orthorhombic PdSbI (Pca21), (001) plane strained biaxially by -4.5% by PBE+D3(BJ) → longest distance from I to its first shell of neighbours 3.136 Å, strain normal to the (001) plane 7.376 %
monoclinic HfTiI8 (P2), [010] axis strained uniaxially by +1% by PBE+D3(BJ) → longest distance from I to its first shell of neighbours 2.991 Å, mean transverse strain -0.193 %